DFT results

formula & space group & case & method & TC^MFA (linear response) [K] & linear-response Curie–Weiss temperature ΘCW [K] & linear-response magnon bandwidth W [meV] & spin-wave stiffness D from linear response [meV Å²] \\
\hline
Heusler Co2MnSb & Fm-3m, cubic & transition: Curie & r2SCAN linear response & 1651 & 1330 & 777 & 583 \\